Calculated properties

rhombohedral Pb₇Se₃Te₄ in R-3m, R-3m order with 43% unlike pairs by DFT (PBEsol) -> volume per atom 31.2 Å3/atom
orthorhombic dicalcium cuprate (Ca₂CuO₃) in Immm, at 15 GPa by WC -> mean density of states in a window of roughly ±0.2 eV centred on EF 0.111 states/eV per atom
monoclinic CaNaAuGeS₄ in C2, -4.5% biaxial strain in the (010) plane, other dimensions held by hybrid DFT (HSE06) (remark: doubtful: two programs disagree under PBEsol) -> E(ε) − E(0) 32.73 meV per atom
Y2Pt3Pd3 in Pmmm, +3% biaxial strain in the (001) plane by DFT (r2SCAN) -> mean density of states in a window of roughly ±0.2 eV centred on EF 0.636 states/eV per atom, E(ε) − E(0) 15.06 meV per atom, ⟨σ∥⟩ (tension positive) 4.432 GPa
orthorhombic Sc₅BiSe₄ (scandium bismuth selenide) in Immm, +0.5% biaxial strain in the (001) plane by SevenNet-0 (machine-learned potential) -> volume per atom 22.2 Å3/atom
CaSbS3 in R-3 by rev-vdW-DF2 -> electron effective mass 0.84 mₑ
trigonal ZrSeTe in P3m1, -2.4% biaxial strain in the (0001) plane by MGGAC -> calculated band gap 0.00 eV
tetragonal Ni₅In₂Pb intermetallic in I4/mmm by DFT (PBEsol) -> elastic constant C33 174.1 GPa, elastic constant C44 81.01 GPa, ν_VRH 0.390